Relaxed structures from a DFT study of Be on Ga's site at the threading edge (a-type) dislocation in GaN (P63mc)

They can include metastable forms and reference structures, such as a clean host or a free molecule. Learned potentials proposed many of the starting structures, and made any amorphous part.

The defect in the dipole's cell (BeGa339N340, charge -1), relaxed in r2SCAN:
680
Lattice="27.1054 0 -0.0001 1.511 27.6512 -0.0001 0 0 10.3674" pbc="T T T"
Ga 19.52 1.55 0.001
Ga 16.19 1.61 0
Ga 22.855 1.596 0.002
Ga 26.239 1.744 0.004
Ga 12.822 1.766 0
Ga 2.549 1.928 0.003
Ga 9.427 1.942 0.001
Ga 5.992 2.116 -0.001
Ga 17.883 4.293 0
Ga 21.161 4.279 0
Ga 24.462 4.351 0
Ga 4.117 4.73 0.004
Ga 7.867 4.75 0.004
Ga 19.523 7.018 0
Ga 22.719 7.038 0
Ga 25.908 7.146 -0.001
Ga 1.943 7.35 0
Ga 17.977 9.816 0.001
Ga 21.075 9.781 0.002
Ga 24.164 9.857 0.004
Ga 14.914 9.95 0.001
Ga 27.192 10.048 0.005
Ga 11.898 10.134 0.002
Ga 3.011 10.374 0
Ga 8.97 10.416 -0.001
Ga 19.524 12.559 -0.001
Ga 22.579 12.578 0.003
Ga 25.585 12.774 0.003
Ga 13.507 12.902 -0.001
Ga 1.442 13.059 0.004
Ga 10.53 13.126 0.002
Ga 4.451 13.266 0.004
Ga 7.516 13.287 0.003
Ga 24.012 15.485 0
Ga 26.976 15.771 0.006
Ga 12.087 15.867 0.002
Ga 2.892 15.974 0.007
Ga 9.05 16.016 0.005
Ga 5.969 16.056 0.006
Ga 22.405 18.152 0.044
Ga 25.317 18.481 0.01
Ga 13.711 18.608 0
Ga 1.261 18.682 0.01
Ga 10.629 18.747 0.004
Ga 4.373 18.794 0.007
Ga 7.508 18.815 0.005
Ga 26.473 21.323 0.007
Ga 2.641 21.483 0.005
Ga 9.12 21.539 0.002
Ga 5.888 21.554 0.004
Ga 21.029 23.686 0.006
Ga 17.534 23.889 0.001
Ga 24.521 23.886 0.015
Ga 27.932 24.088 0.006
Ga 4.189 24.236 0.003
Ga 10.811 24.223 -0.001
Ga 7.504 24.28 0.002
Ga 19.347 26.486 0
Ga 22.714 26.484 0.002
Ga 26.126 26.649 0.007
Ga 15.945 26.657 0.001
Ga 2.432 26.832 0.004
Ga 12.557 26.834 0.001
Ga 5.829 26.987 0.002
Ga 9.175 26.987 0.001
Ga 23.137 21.09 0.087
N 17.98 9.825 1.946
N 21.079 9.787 1.946
N 24.17 9.864 1.948
N 14.908 9.96 1.948
N 11.879 10.147 1.948
N 27.21 10.056 1.947
N 3.035 10.373 1.929
N 8.943 10.418 1.929
N 5.988 10.649 1.906
N 19.532 12.578 1.935
N 22.574 12.594 1.937
N 16.508 12.715 1.939
N 25.581 12.784 1.943
N 13.511 12.919 1.944
N 1.438 13.066 1.942
N 10.535 13.137 1.941
N 4.439 13.292 1.935
N 7.528 13.314 1.935
N 21.047 15.329 1.915
N 18.056 15.449 1.924
N 24.018 15.493 1.931
N 15.087 15.689 1.939
N 26.977 15.781 1.945
N 12.091 15.882 1.943
N 2.888 15.988 1.945
N 9.06 16.032 1.944
N 5.971 16.068 1.945
N 19.597 18.161 1.885
N 16.702 18.444 1.926
N 25.374 18.492 1.94
N 13.692 18.622 1.941
N 1.285 18.692 1.95
N 10.627 18.757 1.947
N 18.619 21.15 1.914
N 15.511 21.293 1.946
N 19.521 1.531 1.966
N 16.192 1.59 1.966
N 22.855 1.572 1.968
N 12.817 1.747 1.966
N 26.243 1.718 1.968
N 2.555 1.904 1.971
N 9.421 1.923 1.97
N 5.992 2.083 1.977
N 17.882 4.281 1.962
N 21.164 4.266 1.962
N 24.47 4.334 1.964
N 14.587 4.374 1.963
N 0.726 4.491 1.968
N 11.242 4.536 1.967
N 4.165 4.703 1.976
N 7.817 4.724 1.976
N 19.525 7.014 1.956
N 22.733 7.033 1.957
N 16.324 7.079 1.956
N 25.954 7.145 1.958
N 13.121 7.216 1.958
N 2.09 7.358 1.957
N 9.893 7.413 1.957
N 5.211 7.793 1.956
N 6.78 7.805 1.956
N 22.488 18.25 1.952
N 4.383 18.799 1.951
N 7.512 18.82 1.95
N 23.345 21.052 2.004
N 26.553 21.328 1.955
N 12.323 21.445 1.951
N 2.668 21.477 1.958
N 5.895 21.548 1.957
N 9.116 21.535 1.955
N 21.019 23.64 1.98
N 17.514 23.887 1.964
N 24.528 23.856 1.977
N 14.14 24.059 1.959
N 27.944 24.069 1.967
N 4.193 24.217 1.965
N 10.809 24.208 1.961
N 7.505 24.265 1.963
N 19.35 26.462 1.971
N 22.711 26.456 1.973
N 15.94 26.638 1.965
N 26.127 26.619 1.971
N 2.435 26.805 1.968
N 12.554 26.813 1.965
N 5.827 26.962 1.97
N 9.178 26.965 1.968
Ga 20.16 20.047 2.373
Ga 17.851 0.668 2.592
Ga 21.191 0.662 2.594
Ga 14.473 0.824 2.593
Ga 24.575 0.806 2.596
Ga 0.88 0.991 2.597
Ga 11.086 1 2.594
Ga 4.303 1.165 2.594
Ga 7.68 1.168 2.593
Ga 16.218 3.437 2.593
Ga 19.52 3.378 2.594
Ga 22.828 3.418 2.594
Ga 12.882 3.587 2.594
Ga 26.18 3.557 2.596
Ga 2.478 3.745 2.6
Ga 9.499 3.766 2.598
Ga 5.993 3.962 2.6
Ga 17.91 6.125 2.594
Ga 21.135 6.108 2.594
Ga 14.688 6.219 2.593
Ga 24.372 6.176 2.595
Ga 0.525 6.329 2.595
Ga 11.451 6.378 2.593
Ga 3.816 6.528 2.596
Ga 8.175 6.551 2.597
Ga 16.406 8.923 2.595
Ga 19.521 8.855 2.595
Ga 22.649 8.874 2.596
Ga 25.755 8.984 2.599
Ga 13.328 9.061 2.597
Ga 1.698 9.186 2.601
Ga 10.294 9.248 2.599
Ga 4.61 9.551 2.595
Ga 7.379 9.569 2.594
Ga 21.059 11.621 2.592
Ga 17.987 11.663 2.591
Ga 24.129 11.7 2.595
Ga 14.953 11.808 2.593
Ga 27.148 11.902 2.596
Ga 11.951 12.001 2.594
Ga 3.007 12.197 2.597
Ga 8.976 12.241 2.595
Ga 5.989 12.406 2.596
Ga 19.526 14.407 2.582
Ga 22.572 14.421 2.588
Ga 16.514 14.556 2.585
Ga 25.572 14.622 2.593
Ga 13.533 14.771 2.59
Ga 1.436 14.898 2.597
Ga 10.535 14.971 2.594
Ga 4.446 15.098 2.599
Ga 7.509 15.12 2.598
Ga 21.056 17.156 2.56
Ga 18.1 17.286 2.567
Ga 23.987 17.325 2.582
Ga 15.15 17.539 2.584
Ga 26.93 17.619 2.599
Ga 12.125 17.721 2.591
Ga 2.858 17.813 2.599
Ga 5.952 17.891 2.597
Ga 9.057 17.857 2.595
Be 22.275 19.86 2.569
Ga 17.04 20.261 2.571
Ga 25.024 20.301 2.585
Ga 13.879 20.453 2.581
Ga 28.199 20.514 2.592
Ga 4.299 20.627 2.593
Ga 7.504 20.649 2.592
Ga 10.699 20.588 2.589
Ga 22.855 22.83 2.601
Ga 19.171 22.895 2.579
Ga 15.775 23.111 2.578
Ga 26.294 23.137 2.592
Ga 2.55 23.304 2.592
Ga 12.44 23.275 2.586
Ga 5.86 23.38 2.592
Ga 9.145 23.369 2.59
Ga 21.031 25.53 2.59
Ga 17.602 25.713 2.59
Ga 24.453 25.691 2.594
Ga 14.21 25.891 2.59
Ga 27.873 25.898 2.595
Ga 10.838 26.048 2.591
Ga 4.16 26.055 2.594
Ga 7.503 26.107 2.592
N 21.865 19.857 4.407
N 17.913 6.128 4.547
N 21.128 6.114 4.548
N 14.711 6.218 4.547
N 24.348 6.18 4.548
N 0.446 6.32 4.545
N 11.535 6.365 4.544
N 3.561 6.487 4.526
N 8.438 6.509 4.526
N 19.518 8.845 4.54
N 16.406 8.91 4.539
N 22.644 8.864 4.54
N 13.344 9.044 4.539
N 25.741 8.968 4.539
N 1.661 9.165 4.536
N 10.335 9.223 4.536
N 4.539 9.536 4.507
N 7.454 9.553 4.507
N 17.973 11.637 4.531
N 21.059 11.598 4.531
N 24.141 11.675 4.534
N 14.943 11.787 4.535
N 27.158 11.88 4.537
N 11.946 11.979 4.538
N 3.005 12.19 4.529
N 8.981 12.234 4.528
N 5.991 12.369 4.517
N 19.507 14.356 4.514
N 22.592 14.374 4.52
N 16.502 14.534 4.524
N 25.591 14.597 4.532
N 13.523 14.749 4.535
N 1.447 14.886 4.536
N 10.527 14.958 4.536
N 4.455 15.08 4.534
N 7.503 15.102 4.533
N 21.049 17.018 4.476
N 18.099 17.255 4.498
N 24.002 17.285 4.513
N 15.157 17.52 4.53
N 26.926 17.606 4.542
N 12.125 17.709 4.538
N 2.858 17.803 4.542
N 9.052 17.847 4.54
N 5.951 17.884 4.541
N 20.285 19.865 4.476
N 17.148 20.253 4.531
N 24.946 20.296 4.548
N 13.913 20.452 4.543
N 4.292 20.632 4.55
N 10.707 20.589 4.546
N 7.503 20.654 4.548
N 15.787 23.13 4.55
N 17.846 0.697 4.56
N 21.194 0.694 4.561
N 24.579 0.843 4.56
N 14.472 0.85 4.557
N 0.882 1.023 4.561
N 11.086 1.026 4.559
N 4.309 1.2 4.565
N 7.675 1.201 4.564
N 19.519 3.396 4.555
N 22.827 3.439 4.556
N 16.218 3.455 4.555
N 12.889 3.603 4.555
N 26.174 3.579 4.557
N 2.466 3.761 4.564
N 9.513 3.778 4.564
N 5.994 4.023 4.576
N 28.176 20.518 4.551
N 19.211 22.944 4.555
N 22.848 22.949 4.571
N 26.289 23.164 4.562
N 2.55 23.326 4.557
N 12.441 23.292 4.551
N 5.86 23.398 4.554
N 9.145 23.384 4.553
N 21.03 25.577 4.568
N 17.604 25.74 4.558
N 24.46 25.742 4.563
N 14.209 25.917 4.555
N 27.876 25.933 4.56
N 4.165 26.086 4.56
N 7.503 26.131 4.558
N 10.834 26.075 4.557
Ga 4.884 7.711 5.091
Ga 7.111 7.728 5.091
Ga 19.671 18.126 5.14
Ga 22.423 18.137 5.145
Ga 18.896 21.096 5.143
Ga 23.19 21.101 5.149
Ga 19.52 1.55 5.184
Ga 16.191 1.61 5.183
Ga 22.856 1.597 5.186
Ga 26.24 1.745 5.186
Ga 12.822 1.766 5.184
Ga 2.549 1.928 5.186
Ga 9.427 1.942 5.185
Ga 5.993 2.116 5.183
Ga 17.883 4.293 5.183
Ga 21.161 4.279 5.184
Ga 14.594 4.386 5.181
Ga 24.462 4.351 5.183
Ga 0.705 4.504 5.181
Ga 11.264 4.544 5.18
Ga 4.118 4.73 5.188
Ga 7.867 4.75 5.188
Ga 19.523 7.017 5.183
Ga 22.719 7.038 5.184
Ga 16.336 7.08 5.182
Ga 25.908 7.146 5.183
Ga 13.169 7.213 5.181
Ga 1.943 7.35 5.184
Ga 10.044 7.401 5.183
Ga 17.977 9.816 5.184
Ga 21.075 9.78 5.185
Ga 24.165 9.856 5.188
Ga 14.915 9.951 5.184
Ga 27.193 10.047 5.188
Ga 11.898 10.134 5.186
Ga 3.012 10.374 5.184
Ga 8.97 10.416 5.183
Ga 5.99 10.573 5.172
Ga 19.524 12.558 5.181
Ga 22.581 12.576 5.185
Ga 16.504 12.705 5.18
Ga 25.587 12.771 5.186
Ga 13.507 12.903 5.183
Ga 1.443 13.058 5.187
Ga 10.531 13.126 5.186
Ga 4.452 13.265 5.188
Ga 7.516 13.287 5.187
Ga 21.044 15.276 5.175
Ga 18.066 15.441 5.17
Ga 24.018 15.478 5.184
Ga 15.09 15.672 5.178
Ga 26.978 15.769 5.188
Ga 12.088 15.867 5.185
Ga 2.894 15.974 5.191
Ga 9.051 16.016 5.189
Ga 5.97 16.056 5.19
Ga 16.753 18.424 5.172
Ga 25.325 18.478 5.193
Ga 13.714 18.608 5.182
Ga 1.267 18.683 5.192
Ga 10.631 18.747 5.187
Ga 4.376 18.794 5.191
Ga 7.509 18.815 5.189
Ga 15.597 21.282 5.17
Ga 26.486 21.323 5.188
Ga 12.35 21.445 5.18
Ga 2.646 21.484 5.187
Ga 9.121 21.539 5.185
Ga 5.89 21.554 5.187
Ga 21.034 23.687 5.187
Ga 17.538 23.887 5.181
Ga 24.523 23.894 5.192
Ga 14.152 24.071 5.18
Ga 27.934 24.09 5.188
Ga 4.19 24.237 5.187
Ga 10.812 24.223 5.183
Ga 7.505 24.28 5.185
Ga 19.348 26.487 5.182
Ga 22.715 26.485 5.185
Ga 15.945 26.657 5.184
Ga 26.127 26.651 5.188
Ga 2.433 26.833 5.188
Ga 12.557 26.834 5.184
Ga 5.83 26.987 5.185
Ga 9.176 26.987 5.184
N 19.52 1.532 7.15
N 12.817 1.747 7.15
N 17.882 4.28 7.145
N 21.164 4.265 7.146
N 24.471 4.334 7.148
N 14.586 4.373 7.147
N 19.525 7.012 7.139
N 22.733 7.032 7.14
N 16.324 7.078 7.14
N 25.954 7.144 7.142
N 13.121 7.215 7.142
N 2.091 7.358 7.141
N 9.893 7.413 7.14
N 5.211 7.794 7.14
N 6.781 7.805 7.14
N 17.979 9.821 7.13
N 21.079 9.784 7.13
N 24.171 9.861 7.131
N 14.908 9.959 7.132
N 11.879 10.147 7.131
N 27.211 10.054 7.131
N 3.036 10.374 7.113
N 8.943 10.418 7.112
N 5.988 10.649 7.09
N 19.529 12.568 7.117
N 22.575 12.587 7.12
N 16.506 12.71 7.122
N 25.582 12.778 7.126
N 13.511 12.919 7.128
N 1.437 13.066 7.126
N 10.534 13.137 7.125
N 4.439 13.292 7.119
N 7.527 13.314 7.119
N 21.04 15.303 7.098
N 18.05 15.434 7.103
N 24.024 15.479 7.118
N 15.086 15.688 7.122
N 26.976 15.782 7.128
N 12.09 15.882 7.127
N 2.888 15.989 7.129
N 9.059 16.032 7.128
N 5.971 16.068 7.129
N 19.578 18.113 7.063
N 22.49 18.135 7.066
N 16.696 18.444 7.11
N 25.365 18.498 7.132
N 13.688 18.623 7.124
N 1.285 18.694 7.133
N 4.383 18.8 7.135
N 7.511 18.82 7.134
N 10.625 18.757 7.131
N 18.588 21.16 7.081
N 23.466 21.171 7.092
N 15.495 21.301 7.123
N 26.573 21.336 7.141
N 12.318 21.447 7.134
N 2.674 21.479 7.141
N 5.897 21.548 7.141
N 9.115 21.535 7.139
N 17.512 23.886 7.147
N 14.137 24.061 7.142
N 27.95 24.075 7.149
N 4.194 24.219 7.148
N 10.808 24.209 7.145
N 7.505 24.265 7.147
N 15.94 26.638 7.149
N 12.554 26.813 7.148
N 16.192 1.589 7.15
N 22.855 1.573 7.152
N 26.245 1.721 7.152
N 2.556 1.905 7.154
N 9.421 1.923 7.153
N 5.992 2.084 7.16
N 0.727 4.492 7.151
N 11.242 4.535 7.15
N 4.165 4.704 7.16
N 7.817 4.724 7.16
N 21.029 23.636 7.166
N 24.549 23.89 7.16
N 19.35 26.461 7.154
N 22.712 26.458 7.157
N 26.134 26.629 7.153
N 2.437 26.808 7.152
N 5.828 26.963 7.153
N 9.178 26.965 7.152
Ga 19.918 19.94 7.64
Ga 21.044 17.109 7.749
Ga 22.143 19.953 7.662
Ga 17.851 0.669 7.776
Ga 21.19 0.665 7.778
Ga 14.473 0.824 7.777
Ga 24.579 0.813 7.78
Ga 0.882 0.993 7.781
Ga 11.086 1.001 7.778
Ga 4.304 1.165 7.778
Ga 7.679 1.169 7.777
Ga 16.218 3.437 7.777
Ga 19.52 3.378 7.778
Ga 22.828 3.418 7.778
Ga 12.882 3.587 7.777
Ga 26.181 3.559 7.78
Ga 2.478 3.746 7.784
Ga 9.499 3.767 7.782
Ga 5.993 3.962 7.784
Ga 17.909 6.125 7.778
Ga 21.135 6.108 7.778
Ga 14.688 6.218 7.777
Ga 24.372 6.176 7.778
Ga 0.526 6.329 7.778
Ga 11.451 6.378 7.777
Ga 3.816 6.529 7.78
Ga 8.175 6.551 7.78
Ga 16.405 8.921 7.779
Ga 19.521 8.854 7.779
Ga 22.649 8.872 7.78
Ga 25.755 8.982 7.783
Ga 13.327 9.06 7.78
Ga 1.698 9.186 7.785
Ga 10.293 9.247 7.783
Ga 4.611 9.552 7.778
Ga 7.379 9.569 7.777
Ga 21.059 11.617 7.776
Ga 17.984 11.658 7.776
Ga 24.13 11.697 7.78
Ga 14.95 11.805 7.777
Ga 27.149 11.899 7.78
Ga 11.95 12.001 7.778
Ga 3.007 12.197 7.781
Ga 8.975 12.241 7.779
Ga 5.989 12.406 7.78
Ga 19.518 14.391 7.768
Ga 22.573 14.409 7.773
Ga 16.507 14.548 7.769
Ga 25.578 14.614 7.778
Ga 13.531 14.77 7.774
Ga 1.436 14.899 7.781
Ga 10.534 14.971 7.778
Ga 4.446 15.098 7.783
Ga 7.509 15.12 7.781
Ga 18.07 17.258 7.752
Ga 24 17.302 7.777
Ga 15.141 17.537 7.768
Ga 26.931 17.62 7.781
Ga 12.122 17.721 7.775
Ga 2.858 17.813 7.783
Ga 5.952 17.89 7.781
Ga 9.056 17.857 7.779
Ga 16.996 20.267 7.755
Ga 25.064 20.314 7.785
Ga 13.868 20.455 7.765
Ga 28.212 20.516 7.778
Ga 4.302 20.627 7.778
Ga 7.504 20.649 7.776
Ga 10.697 20.588 7.773
Ga 19.162 22.904 7.765
Ga 22.899 22.902 7.788
Ga 15.769 23.116 7.763
Ga 26.305 23.147 7.776
Ga 2.553 23.306 7.776
Ga 12.438 23.277 7.77
Ga 5.861 23.381 7.776
Ga 9.145 23.369 7.774
Ga 21.03 25.533 7.774
Ga 17.601 25.714 7.773
Ga 24.463 25.715 7.782
Ga 14.209 25.892 7.774
Ga 27.876 25.902 7.78
Ga 10.838 26.049 7.775
Ga 4.161 26.056 7.778
Ga 7.504 26.107 7.776
N 17.846 0.697 9.744
N 21.194 0.693 9.745
N 24.579 0.841 9.744
N 14.471 0.85 9.741
N 0.882 1.023 9.745
N 11.085 1.026 9.743
N 4.309 1.2 9.749
N 7.674 1.201 9.748
N 19.519 3.396 9.739
N 22.827 3.439 9.74
N 16.218 3.455 9.738
N 12.889 3.603 9.739
N 26.173 3.578 9.741
N 2.466 3.761 9.748
N 9.512 3.778 9.747
N 17.913 6.128 9.731
N 21.128 6.114 9.732
N 14.711 6.218 9.73
N 24.348 6.18 9.731
N 0.446 6.32 9.729
N 11.535 6.364 9.728
N 3.56 6.487 9.71
N 8.438 6.509 9.71
N 19.518 8.846 9.723
N 16.406 8.91 9.723
N 22.644 8.864 9.724
N 13.344 9.044 9.723
N 25.74 8.969 9.723
N 1.661 9.165 9.72
N 10.335 9.223 9.72
N 4.539 9.536 9.691
N 7.454 9.553 9.691
N 17.973 11.638 9.715
N 21.058 11.599 9.715
N 24.14 11.677 9.718
N 14.943 11.786 9.719
N 27.156 11.882 9.721
N 11.945 11.979 9.722
N 3.004 12.19 9.712
N 8.981 12.234 9.712
N 5.99 12.369 9.701
N 19.506 14.358 9.7
N 22.588 14.376 9.703
N 16.499 14.531 9.708
N 25.586 14.602 9.717
N 13.521 14.748 9.719
N 1.444 14.887 9.72
N 10.526 14.958 9.719
N 4.454 15.081 9.717
N 7.502 15.102 9.717
N 21.053 17.031 9.669
N 18.088 17.248 9.68
N 23.973 17.302 9.708
N 15.152 17.519 9.713
N 26.918 17.608 9.722
N 12.123 17.709 9.722
N 2.854 17.804 9.726
N 9.051 17.847 9.724
N 5.949 17.884 9.725
N 20.233 19.858 9.677
N 21.797 19.87 9.682
N 17.135 20.253 9.712
N 24.909 20.304 9.744
N 13.909 20.452 9.727
N 28.168 20.517 9.737
N 4.289 20.632 9.734
N 10.705 20.589 9.73
N 7.502 20.654 9.732
N 19.206 22.941 9.735
N 15.784 23.129 9.734
N 26.288 23.164 9.744
N 2.548 23.326 9.741
N 12.44 23.292 9.735
N 5.859 23.398 9.738
N 9.144 23.384 9.736
N 17.603 25.74 9.741
N 14.208 25.918 9.739
N 27.875 25.931 9.745
N 4.165 26.086 9.744
N 7.503 26.13 9.742
N 10.833 26.075 9.741
N 5.994 4.023 9.76
N 22.844 22.929 9.766
N 21.029 25.575 9.75
N 24.458 25.738 9.75
Ga 4.884 7.712 10.274
Ga 7.111 7.728 10.275
Ga 14.594 4.386 10.365
Ga 0.705 4.504 10.366
Ga 11.264 4.544 10.363
Ga 16.336 7.08 10.366
Ga 13.169 7.213 10.364
Ga 10.044 7.401 10.366
Ga 5.99 10.573 10.356
Ga 16.502 12.704 10.365
Ga 21.042 15.282 10.363
Ga 18.061 15.437 10.36
Ga 15.088 15.672 10.363
Ga 19.652 18.106 10.353
Ga 16.746 18.422 10.359
Ga 18.863 21.107 10.363
Ga 15.59 21.283 10.363
Ga 12.347 21.445 10.366
Ga 14.151 24.072 10.365
